Calculated properties

Q: What does PBEsol + Boltzmann transport give for MgCu2-type Al2La (remark: the same calculation in r2SCAN missed its lab check)?
A: The resistivity due to electron-phonon scattering at 295 K is 49.9 μΩ cm and the resistivity due to electron-phonon scattering at 373 K is 63.5 μΩ cm.